DFT results

B1 zinc monoxide, -1.5% uniaxial strain along [111], other dimensions held
functional: PBEsol+D4
lowest ω_opt(Γ) (< 0 if imaginary): 253.8 cm⁻¹
orientationally averaged electronic relative permittivity ε_r,∞: 5.337
static refractive index n(0) averaged over directions: 2.310
linear birefringence (e-ray index minus o-ray index): -0.011
measured: unstrained ZnO (wurtzite, P63mc): electronic permittivity = 3.75, refractive index = 2 (300 K); unstrained ZnO (zincite, P63mc): size of the birefringence = 0.016 (at 589 nm, uniaxial positive)

cubic barium difluoride (space group Fm-3m, no. 225), -2% biaxial strain in the (001) plane
functional: PET-OMAD-S (machine-learned potential)
E_strain: 4.395 meV per atom
average of the two in-plane principal stresses (tension taken as positive): -1.821 GPa

Pt2AuZn3 (space group P4/mmm), at 3 GPa
functional: HISS
volume: 14.5 A^3/atom

Co2Ni4In2BC (space group I4/mmm), on the lattice of Ir2Ni4In2BC
functional: r2SCAN
mean nearest-neighbour distance: 2.118 Å
average nearest-neighbor distance at the 2-coordinate Co site: 2.018 Å

ordered GaP0.4As0.6 (space group I-4m2, no. 119)
functional: r2SCAN+D3(BJ)
E_form: -0.47 eV per atom

Ba4Mg2BiAsSb2 (space group Pm, no. 6)
functional: r2SCAN
lowest ω_opt(Γ) (< 0 if imaginary): 42.04 cm⁻¹

CsCdTlCl6 (space group P312, no. 149)
functional: LDA
remark: without LO-TO splitting
highest phonon wavenumber at q = 0 (without LO–TO splitting): 252 cm⁻¹

RuSn (space group Pm-3m)
functional: LDA
remark: without LO-TO splitting
highest phonon wavenumber at q = 0 (without LO–TO splitting): 168 cm⁻¹

Ba2SrCaTe4 (space group I4/mmm, no. 139)
functional: PBEsol
volume: 38.1 A^3/atom

ScZrP2 (space group R-3m, no. 166)
functional: TM
E_form: -1.51 eV per atom

TiZr2Zn3 (space group P4/mmm)
functional: LDA
volume: 16.2 A^3/atom

Pb2CaMoO6 (space group C2/m, no. 12)
functional: PBEsol
E_form: -1.94 eV per atom